First-principles data

An ordered monolayer of the thiol C11H24OS (R-SH → RS* + H*, R = 11-hydroxyundecyl, H* on a surface anion) on bare (0001) surface of α-Al$_{2}$O$_{3}$ (2.56 molecules per nm², 1 per cell) was studied in BEEF-vdW on rev-vdW-DF2 geometries (remark: not checked against measurements), where its per-molecule reaction energy ΔE$_{r}$ (from the uncoated surface and gaseous reactant, ΔE$_{r}$ < 0 favorable) equals -1.71 eV.
Within rev-vdW-DF2, an ordered monolayer of the phosphonic acid C11H26NO3P (R-PO(OH)2 → RPO3H* + ½ H2, R = 11-aminoundecyl) on bare Ru(0001) (4.54 molecules per nm², 2 per cell) (remark: not checked against measurements) is found to have a per-molecule reaction energy ΔE$_{r}$ (from the uncoated surface and gaseous reactant, ΔE$_{r}$ < 0 favorable) of -3.06 eV, an area-normalized reaction energy with respect to the uncoated substrate and the vapor (negative values favorable) of -13.9 eV/nm² and a surface work function prior to functionalisation of 5.34 eV.
Within rev-vdW-DF2, an ordered monolayer of the thiol C2H6S (R-SH → RS* + H*, R = ethyl, H* on a surface anion) on HfO$_{2}$($\bar{1}$11) (monoclinic, clean surface) (4.58 molecules per nm², 2 per cell) (remark: not checked against measurements; protons moved, so the layer isn't quite the equation's product) is found to have a per-molecule reaction energy ΔE$_{r}$ (from the uncoated surface and gaseous reactant, ΔE$_{r}$ < 0 favorable) of -1.29 eV and an area-normalized reaction energy with respect to the uncoated substrate and the vapor (negative values favorable) of -5.9 eV/nm².
Within optB88-vdW on rev-vdW-DF2 geometries, an ordered monolayer of the silanetriol C11H26O3Si (O-H* + R-Si(OH)3 → O-Si(OH)2R* + H2O, R = undecyl) on α-quartz SiO2(0001) with 9.7 geminal silanols per nm² (3.25 molecules per nm², 2 per cell) (remark: not checked against measurements; the silanes aren't cross-linked; includes a rearrangement of the surface) is found to have a per-molecule reaction energy ΔE$_{r}$ (from the uncoated surface and gaseous reactant, ΔE$_{r}$ < 0 favorable) of -1.67 eV.